Q: What does the study of a defect in HSE06 (with r2SCAN's lattice and size correction) give for interstitial O in ceria (CeO2) (Fm-3m)?
A: The defect's donor level by HSE06, below the conduction-band bottom is 2.21 eV, the defect's acceptor level by HSE06, above the valence-band top is 2.54 eV and the defect's deepest level by HSE06, from the nearer band edge is 1.30 eV.

Task: estimate the r²SCAN result for ordered K1.5Na0.5WO4 (#15).
Answer: density 4.43 g/cm³, energy above competing phases 4 meV/atom and cohesive energy 5.37 eV/atom

Task: estimate the r2SCAN+rVV10 result for ZrP2S7 (#70).
Answer: shear modulus 14 GPa and Young's modulus 35 GPa

Task: estimate the r2SCAN+rVV10 result for Ti3Zn3N (#227).
Answer: volume 13 Å³/atom

Q: What does RPBE give for the (110) surface of Pd3S4 (#227)?
A: The surface energy is 0.4 J/m2.

Task: estimate the r²SCAN result for the (102) surface of MgHgZn2S4 (I-42m).
Answer: surface energy 0.5 J/m2

Q: What does r²SCAN give for the (02-21) surface of PrMg2Ni7Al2 (#166) (spin-restricted)?
A: The surface energy is 1.6 J/m2.

Q: What does r2SCAN+rVV10 give for NiO (#225)?
A: The energy of formation is -1.2 eV/atom.
As measured, NiO (Fm-3m) has a formation enthalpy of -240 kJ/mol (rock salt).